Simulation summary

| crystal | symmetry | case | method | remark | density of states within about 0.2 eV of the Fermi level [states/eV per atom] |
|---|---|---|---|---|---|
| Cu2MgSiO4 | P-3m1 | at 6 GPa | r2SCAN+D4 | doubtful | 0.273 |